Task: estimate the PET-OMAD-S (machine-learned potential) result for Sr2PtAuGa12 [I4/mmm] (on the lattice of Sr2PtAuAl12).
Answer: bulk modulus 56 GPa

Q: What does DFT (LDA) give for Ag6Cu [R-3]?
A: The bulk modulus is 143 GPa.